First-principles data

At the r2SCAN level, a neutral Ni interstitial in Sc4RhNi2 (R-3m) (28-atom cell, from the pure elements) shows a formation enthalpy of -1.04 eV.

At the LDA level, a neutral interstitial F atom in Rb2P3 (Fmmm) (30-atom cell, P-rich) (remark: doubtful: it includes the strain energy of another functional's geometry) shows a formation enthalpy of -3.67 eV.

According to LDA, a neutral vacancy on the Cu sublattice (site 2 of 4) in Ag2Cu7Al3 (Imm2) (36-atom cell, from the pure elements) (remark: doubtful: it includes the strain energy of another functional's geometry) has a formation enthalpy of 1.07 eV.

According to PBEsol, a neutral Zn antisite on the Ni site in ScNi4Zn (F-43m) (24-atom cell, from the pure elements) has a formation enthalpy of 0.13 eV.

At the revTPSS level, a neutral Ti vacancy (site 4 of 5) in Ti5V3C4 (Cm) (36-atom cell, from the pure elements) (remark: doubtful: it includes the strain energy of another functional's geometry) shows a formation enthalpy of 4.97 eV.

At the PBEsol level, a neutral vacancy on the In sublattice (site 2 of 4) in In2PSb (P1) (32-atom cell, from the pure elements) shows a formation enthalpy of 2.30 eV.

At the PBEsol level, a neutral Mg antisite on the Ba site in BaMgAu (P31m) (27-atom cell, from the pure elements) shows a formation enthalpy of 0.63 eV.

According to r2SCAN+SOC, a neutral Ge interstitial in LaPt4Ge12 (Im-3) (34-atom cell, from the pure elements) (remark: doubtful: it includes the strain energy of another functional's geometry) has a formation enthalpy of 1.34 eV.

According to PET-OMat-S (machine-learned potential), a neutral Nb antisite on the Sc site in Sc2NbZn (P4/mmm) (32-atom cell, from the pure elements) has a formation enthalpy of 0.54 eV.

According to r2SCAN, a neutral Ru antisite on the Hf site (13-fold site) in Hf6RuAl2 (P-62m) (27-atom cell, from the pure elements) has a formation enthalpy of 0.43 eV.

According to HSE06, a neutral Sn antisite on the Sr site in Sr3Ir4Sn4 (I-42m) (33-atom cell, from the pure elements) (remark: doubtful: it includes the strain energy of another functional's geometry) has a formation enthalpy of 2.48 eV.

At the PBEsol level, a neutral vacancy on the Cu sublattice in Ag4CuIn (P4/mmm) (24-atom cell, from the pure elements) shows a formation enthalpy of 0.51 eV.

At the HSE06 level, a neutral Sn-on-Ge antisite (site 5 of 6) in Sn5Ge6C (Cm) (36-atom cell, from the pure elements) (remark: doubtful: it includes the strain energy of another functional's geometry) shows a formation enthalpy of 0.13 eV.

At the PET-OMat-S (machine-learned potential) level, a neutral vacancy on the Cl sublattice in KLiCu2Cl4 (I222) (32-atom cell, from the pure elements) shows a formation enthalpy of 3.62 eV.

According to r2SCAN, a neutral Y antisite on the Ga site in Y2Ir3Ga (R-3m) (48-atom cell, from the pure elements) has a formation enthalpy of 1.74 eV.

At the HSE06 level, a neutral vacancy on the Si sublattice (next to 3 Mn, 1 Si and 5 Y) in Y2MnSi2 (C2/m) (30-atom cell, from the pure elements) (remark: doubtful: it includes the strain energy of another functional's geometry) shows a formation enthalpy of 2.63 eV.